Simulation summary

[DFT-r2SCAN] trigonal Mg4 Sc1 Zn7 (P3m1, no. 156): Sc 3d PDOS at E_F (states/eV/Sc atom) = 1.30, Zn 3d PDOS at E_F (states/eV/Zn atom) = 0.009
[DFT-r2SCAN] La2YCu6 (P6/mmm): compression modulus = 76 GPa
[r2SCAN+rVV10 shifted to the HSE06 gap] Li2PbPdCl8 (P-1): refractive index n for 589 nm light polarised at 33° to the c axis = 2.45, refractive index n at 32° from [010] (λ = 589 nm) = 2.62, refractive index n at 30° from [100] (λ = 589 nm) = 2.86
[DFT-r2SCAN] tetragonal Fe4 Ga1 Rh2 Si1 (P-4m2, no. 115): normalized volume derivative of the magnetic moment, (V/M)(dM/dV) = 1.02, bulk modulus B = 189 GPa